First-principles data

Crystal	Case	Theory	Remark	Result
β-Si₃N₄(0001) (NH₂: 6.0/nm², NH: 6.0/nm²)	reaction N-GaMe2* + NH3 + NH3 → N-GaMe(NH2)* + CH4 + NH3 (co-reactant's ligand exchange; following N-H* + GaMe3 → N-GaMe2* + CH4; the grafted Ga is bonded to one N and one NH2 of the surface), 1.50 nm² supercell	r2SCAN+rVV10	other bonds change too	zero-point energy correction to the reaction energy (separated reactants to separated products) -0.04 eV
otherwise clean Ge(001)-2×1	reaction AlCl2* → AlCl* + Cl* (decomposition of an adsorbed fragment; the group's Cl moves to a surface Ge atom that is bonded to its site, and its Al atom bonds to a surface Ge atom that is two bonds from its site) at neighbouring atoms of two dimers in one row (Ge-AlCl2 and Ge-Cl), 2.56 nm² cell	r2SCAN+rVV10	a state with two lone dangling bonds may have a lower, spin-polarized form; the surface rearranged as it relaxed	change in zero-point energy on reaction 0.00 eV